Task: estimate the hybrid DFT (HSE06) result for MgLaAg2 [P6_3/mmc, hexagonal].
Answer: density of states N(E) averaged over approximately E_F ± 0.4 eV 0.609 states/eV per atom

Task: estimate the HSE12s result for Pd_{Cu} (next to 4 Cr and 8 Pt) in CrPt4Cu3 [C2/m, monoclinic] (1 of 12 replaced).
Answer: density of states N(E) averaged over approximately E_F ± 0.4 eV 0.347 states/eV per atom, total spin moment m_s of the cell 14.13 Bohr magnetons and highest spin moment of any atom 3.404 Bohr magnetons

Q: What does DFT (PBEsol) give for a neutral Mg vacancy (site 1 of 2) in Mg3Pd12Ag [P4/mmm] (32-atom cell)?
A: The density of states N(E) averaged over approximately E_F ± 0.4 eV is 0.912 states/eV per atom.

Q: What does DFT (PBEsol) give for Ni3Si4 [P-1, triclinic]?
A: The density of states N(E) averaged over approximately E_F ± 0.4 eV is 0.324 states/eV per atom.

Task: estimate the WC result for Pd_{Pt} (site 1 of 2) in RhPt3 [P4/mmm, tetragonal] (biaxial ε_∥ = +2.4% on (001), doping level 1/24).
Answer: density of states N(E) averaged over approximately E_F ± 0.4 eV 1.599 states/eV per atom

Task: estimate the DFT (r2SCAN) result for V_{O}^{0} in Sr2TiOsO6 [Fm-3m, cubic] (calculated in a cell of 40 atoms).
Answer: density of states N(E) averaged over approximately E_F ± 0.4 eV 0.503 states/eV per atom

Task: estimate the optPBE-vdW result for Hf2Zr2TaNb3Sn4 [C2].
Answer: density of states N(E) averaged over approximately E_F ± 0.4 eV 0.625 states/eV per atom

Task: estimate the rev-vdW-DF2 result for V_{Co}^{0} (14-fold site) in RuCo2Ni3Al6 [I4mm, tetragonal] (calculated in a cell of 24 atoms).
Answer: density of states N(E) averaged over approximately E_F ± 0.4 eV 0.490 states/eV per atom, total spin moment m_s of the cell 0.004 Bohr magnetons and highest spin moment of any atom 0.003 Bohr magnetons